When the reaction RhO(EtCp)* → RhO* + (EtCp)* on Rh(100) is calculated with optB88-vdW//rev-vdW-DF2 (remark: this method puts whole depositions too far uphill; a bond is so stretched that an adsorbate may be little more than its pieces), the ΔE<sub>rxn</sub> (species adsorbed separately) is -0.27 eV.